Compound	Space group	Theory	Occupied Ta d-band center [eV]
tetragonal NbTaC2	I4_1/amd	DFT (r2SCAN)	-5.10